Computed values

Hf₀.₅Zr₀.₅O₂ in the tetragonal P42/nmc phase with 6.25% titanium substitution on the cation sublattice, epitaxially strained to the (001) plane of the polar phase at -3% biaxial strain, in its own lowest-energy orientation, single Hf₁₅Zr₁₅Ti₂O₆₄ SQS
functional: r2SCAN+rVV10
ECN(Ti): 4.3
d_mean(Ti), bond length: 1.877 Å
ECN(Hf): 6.3
d_mean(Hf), bond length: 2.103 Å
ECN(Zr): 6.5
d_mean(Zr), bond length: 2.129 Å

perovskite-phase SrTiO₃ with Y occupying 1 of the Ti sites and F occupying 1 of the O sites in 8 formula units, lowest-energy config. found, stress σ = 0, s.g. P1
functional: r2SCAN+rVV10
remark: not checked against measurements
effective co-ordination number of titanium: 5.4
largest deviation of Ti from its ideal lattice site: 0.19 Å
average bond length at the Y sites: 2.161 Å
minimum Y bond distance d_min: 2.122 Å
effective co-ordination number of yttrium: 6
largest deviation of Y from its ideal lattice site: 0.07 Å

polar orthorhombic Hf₀.₅Zr₀.₅O₂ whose cation sites are 6.25% Y and 3.12% Ti, with 1.56% of the O sites vacant to compensate, fully relaxed, single Zr₁₅Hf₁₄Y₂TiO₆₃ SQS
functional: r2SCAN+rVV10
ECN(Ti): 5.6
d_mean(Ti), bond length: 1.988 Å
ECN(O): 3.4
d_mean(O), bond length: 2.135 Å

perovskite SrTiO₃ supercell of 4 formula units with 1 Ti replaced by Y and another 1 by Nb, lowest-energy config. found, stress σ = 0, s.g. P1
functional: r2SCAN+rVV10
remark: not checked against measurements
effective co-ordination number of titanium: 5.1
largest deviation of Ti from its ideal lattice site: 0.20 Å
average bond length at the Y sites: 2.203 Å
minimum Y bond distance d_min: 2.187 Å
effective co-ordination number of yttrium: 6
largest deviation of Y from its ideal lattice site: 0.06 Å

SrTiO₃ perovskite, (111)-oriented film under +3% biaxial strain, space group Cc
functional: r2SCAN+rVV10
remark: not checked against measurements
effective co-ordination number of titanium: 5.4
largest deviation of Ti from its ideal lattice site: 0.17 Å
largest deviation of O from its ideal lattice site: 0.14 Å

perovskite SrTiO₃ with 2 substitutional N_O and 1 V_O in 4 formula units, lowest-energy config. found, stress σ = 0, s.g. P1
functional: r2SCAN+rVV10
remark: not checked against measurements
effective co-ordination number of titanium: 5.1
largest deviation of Ti from its ideal lattice site: 0.25 Å
largest deviation of O from its ideal lattice site: 0.48 Å
largest deviation of N from its ideal lattice site: 0.25 Å

a (001) superlattice of rutile TiO2 and SnO2, 1 and 1 cation planes in turn, stress-free, space group Cmm2
functional: r2SCAN+rVV10
remark: not checked against measurements
effective co-ordination number of titanium: 5.7
largest deviation of Ti from its ideal lattice site: 0.11 Å
largest deviation of O from its ideal lattice site: 0.06 Å

tetragonal (P42/nmc) ZrO2 with Ti on 6.25% of the cation sites, clamped to the polar phase's (111) plane at -2% biaxial strain, in its own lowest orientation, one quasi-random Zr30Ti2O64 cell
functional: r2SCAN+rVV10
ECN(Ti): 4.1
d_mean(Ti), bond length: 1.877 Å
ECN(Zr): 6.5
d_mean(Zr), bond length: 2.142 Å
ECN(O): 3.2
d_mean(O), bond length: 2.122 Å

perovskite SrTiO3 with 1 Al for Ti and 1 interstitial H in 4 formula units, lowest arrangement found, stress-free, space group P1
functional: r2SCAN+rVV10
remark: not checked against measurements
effective co-ordination number of titanium: 5.7
largest deviation of Ti from its ideal lattice site: 0.24 Å
average bond length at the Al sites: 1.910 Å
minimum Al bond distance d_min: 1.875 Å
effective co-ordination number of aluminum: 6
largest deviation of Al from its ideal lattice site: 0.03 Å

TiO₂:Al (rutile, 2 Al_Ti + 1 V_O in 16 f.u.), lowest arrangement found, (100) film at 0% biaxial strain, space group Fmm2
functional: r2SCAN+rVV10
remark: not checked against measurements; functionals give different space groups
effective co-ordination number of titanium: 5.6
largest deviation of Ti from its ideal lattice site: 0.39 Å
largest deviation of O from its ideal lattice site: 0.18 Å

Sn-doped SrTiO₃ perovskite (5 Sn replacing Ti per 8 f.u.), one quasirandom arrangement, vanishing stress tensor, sp. gr. P1
functional: r2SCAN+rVV10
remark: not checked against measurements; its symmetry isn't settled
effective co-ordination number of titanium: 5.7
largest deviation of Ti from its ideal lattice site: 0.11 Å
average bond length at the Sn sites: 2.045 Å
minimum Sn bond distance d_min: 2.021 Å
effective co-ordination number of tin: 6
largest deviation of Sn from its ideal lattice site: 0.02 Å

tetragonal (P42/nmc) HfO2 with Ti on 6.25% of the cation sites, clamped to the polar phase's (111) plane at -1% biaxial strain, in its own lowest orientation, one quasi-random Hf30Ti2O64 cell
functional: r2SCAN+rVV10
remark: the tetragonal cell is distorted, and is tetragonal only on average
ECN(Ti): 4.3
d_mean(Ti), bond length: 1.887 Å
ECN(Hf): 6.5
d_mean(Hf), bond length: 2.126 Å
ECN(O): 3.2
d_mean(O), bond length: 2.110 Å

anatase-phase TiO₂ with 2 Ti replaced by Al and 2 O replaced by Cl in a cell of 8 formula units, lowest-energy config. found, stress = 0, SG P1̄
functional: r2SCAN+rVV10
remark: not checked against measurements
effective co-ordination number of titanium: 5.2
largest deviation of Ti from its ideal lattice site: 0.84 Å
largest deviation of O from its ideal lattice site: 0.77 Å
largest deviation of Cl from its ideal lattice site: 0.59 Å

perovskite BaTiO3, (001) film clamped to the lattice of SrVO3, space group P4mm
functional: r2SCAN+rVV10
remark: not checked against measurements
effective co-ordination number of titanium: 4.9
largest deviation of Ti from its ideal lattice site: 0.32 Å
largest deviation of O from its ideal lattice site: 0.07 Å

anatase-phase TiO₂ with 1 Ti replaced by In and 1 O replaced by Cl in a cell of 8 formula units, lowest-energy config. found, stress σ = 0, s.g. P1
functional: r2SCAN+rVV10
remark: not checked against measurements; functionals give different forms of the anatase cell
effective co-ordination number of titanium: 4.9
largest deviation of Ti from its ideal lattice site: 0.45 Å
largest deviation of Cl from its ideal lattice site: 0.34 Å
largest deviation of O from its ideal lattice site: 0.39 Å

rutile-structured TiO₂ with Al-for-Ti and Cl-for-O substitutions (1 and 1, respectively, per 8-f.u. supercell), lowest-energy configuration found, relaxed to zero stress, space group Cm
functional: r2SCAN+rVV10
remark: not checked against measurements
effective co-ordination number of titanium: 5.2
largest deviation of Ti from its ideal lattice site: 0.41 Å
largest deviation of O from its ideal lattice site: 0.14 Å
largest deviation of Cl from its ideal lattice site: 0.11 Å

TiO₂:Mg (rutile, 1 Mg_Ti + 1 V_O in 8 f.u.), most stable candidate in the search, (110) layer of P1 symmetry locked in plane to the SnO₂ lattice
functional: r2SCAN+rVV10
remark: not checked against measurements; for one orientation of the dopants
effective co-ordination number of titanium: 4.5
largest deviation of Ti from its ideal lattice site: 0.45 Å
largest deviation of O from its ideal lattice site: 0.31 Å

Zr-doped CaTiO₃ perovskite (4 Zr replacing Ti per 8 f.u.), one quasirandom arrangement, vanishing stress tensor, sp. gr. P1
functional: r2SCAN+rVV10
remark: not checked against measurements
effective co-ordination number of titanium: 5.4
largest deviation of Ti from its ideal lattice site: 0.16 Å
average bond length at the Zr sites: 2.079 Å
minimum Zr bond distance d_min: 2.047 Å
effective co-ordination number of zirconium: 6
largest deviation of Zr from its ideal lattice site: 0.03 Å

TiO₂:Al (rutile, 2 Al_Ti + 1 V_O in 8 f.u.), most energetically favorable configuration examined, (110) film with +1% biaxial misfit strain, symmetry Cm
functional: r2SCAN+rVV10
remark: not checked against measurements
effective co-ordination number of titanium: 5.4
largest deviation of Ti from its ideal lattice site: 0.43 Å
largest deviation of O from its ideal lattice site: 0.29 Å

TiO₂:Al (rutile, 2 Al_Ti + 1 V_O in 16 f.u.), lowest arrangement found, (101) film strained 50% of the way to the lattice of RuO2, space group P1
functional: r2SCAN+rVV10
remark: not checked against measurements; the rutile cell can't hold a distortion that may lower it; for one orientation of the dopants
effective co-ordination number of titanium: 5.6
largest deviation of Ti from its ideal lattice site: 0.39 Å
largest deviation of O from its ideal lattice site: 0.18 Å

Si-doped CaTiO₃ perovskite (1 Si replacing Ti per 8 f.u.), P1̄, cell relaxed at zero pressure
functional: r2SCAN+rVV10
remark: not checked against measurements
effective co-ordination number of titanium: 6
largest deviation of Ti from its ideal lattice site: 0.00 Å
average bond length at the Si sites: 1.825 Å
minimum Si bond distance d_min: 1.820 Å
effective co-ordination number of silicon: 6
largest deviation of Si from its ideal lattice site: 0.00 Å

HfO₂ in the tetragonal P42/nmc phase with 12.5% titanium substitution on the cation sublattice, fully relaxed, single Hf₂₈Ti₄O₆₄ SQS
functional: r2SCAN+rVV10
remark: the tetragonal cell is distorted, and is tetragonal only on average
ECN(Ti): 4.7
d_mean(Ti), bond length: 1.909 Å
ECN(Hf): 6.5
d_mean(Hf), bond length: 2.123 Å
ECN(O): 3.1
d_mean(O), bond length: 2.091 Å

Sc-doped rutile TiO₂ with 4 Sc replacing Ti and 2 O vacancies per 8 formula units, lowest-energy config. found, stress σ = 0, s.g. P1
functional: PBEsol
remark: not checked against measurements; the rutile cell is probably only metastable
effective co-ordination number of titanium: 4.9
largest deviation of Ti from its ideal lattice site: 0.90 Å
largest deviation of O from its ideal lattice site: 0.76 Å

anatase TiO2 with 2 Sc for Ti and 2 Sb for Ti in 8 formula units, lowest arrangement found, stress-free, space group P2221
functional: r2SCAN+rVV10
remark: not checked against measurements
effective co-ordination number of titanium: 5.8
largest deviation of Ti from its ideal lattice site: 0.06 Å
average bond length at the Sb sites: 1.977 Å
minimum Sb bond distance d_min: 1.976 Å
effective co-ordination number of antimony: 6
largest deviation of Sb from its ideal lattice site: 0.01 Å